SiO2 on Si0.75Ge0.25(001) coherently strained to Si, Si dangling bond (backed by two Si and one Ge, a centre of the Pb family) near the interface, 0.9 Å into the Si0.75Ge0.25 from interface 1, total charge 0, reaction: Si• + NH3 → Si-NH2 + H / r²SCAN (remark: one path at one site in one model; the bonds that change differ from those named; the released atom ends up bonded, not free; may include a change elsewhere in the stack; the products have a lower arrangement; not checked against measurements) / E_FS − E(DB⁰) − E(NH3, gas): 0.07 eV
a Si dangling bond (backed by two O and one Si) near the interface of SiO2 on Si(110), 1.4 Å into the amorphous SiO2 from interface 1, total charge 0, reaction: Si• + NH3 → Si-NH2 + H / RPBE (remark: one path at one site in one model; the released atom ends up bonded, not free; an end point may not be fully relaxed; the path dips below its end; not checked against measurements) / E_FS − E(DB⁰) − E(NH3, gas): 0.64 eV